Simulation summary

antipolar Pbca-HfO2 with 25% of the host cations replaced by titanium, fully relaxed, single Hf24Ti8O64 SQS by r2SCAN+rVV10 => cell volume divided by the number of cation sites 31.59 Å^3
H-terminated GaN(000-1), reaction Al(CH3)3(g) + H* → Al(CH3)2* + CH4(g) (exchange with a surface group; the molecule's C atom bonds to the surface group's H atom, and the rest of the molecule stays on the surface) at a surface N atom, fractional H surface coverage 0.75, slab supercell with 1.05 nm² surface area per side by HSE06-D3(BJ)//r2SCAN+rVV10 (remark: not checked against measurements) => adsorption energy before reaction (negative if bound) -2.50 eV, E_rxn (separated products vs. separated reactants) -1.81 eV, reaction energy excluding product desorption (separated reactants to adsorbed products) -2.05 eV, desorption energy of the gaseous product 0.24 eV
Si-site Mn at the coincidence heterointerface of CoSi2(111) (Si termination) with Si3N4(0001) (β phase), Si replaced by a solute atom 2.3 Å from the interface, coverage one solute per 0.49 nm², 4 and 1 surface cells matched, relative rotation 0°, Si3N4 strained -1.2% and -1.2% by DFT (r2SCAN) (remark: not checked against measurements; an idealized interface, with no sites tried inside the Si3N4) => E_seg relative to a substitutional site in bulk CoSi2 (negative if bound) -0.18 eV
CH2CHCHCHO + O → CH2CHCHCO + OH reaction with all species adsorbed on Ir(211) by harmonic transition-state theory on optB88-vdW//rev-vdW-DF2 (remark: the same calculation in rev-vdW-DF2 missed its lab check on barriers; a much lower path may exist) => log10(kf/s⁻¹) at 200 °C, per site at unit coverages -11.1, log10(kf/s⁻¹) at 300 °C, per site at unit coverages -6.9, log10(kf/s⁻¹) at 400 °C, per site at unit coverages -4.0, log10 of the reverse rate coefficient in s⁻¹ per surface site at 300 °C, for unit coverages of the reacting species -5.3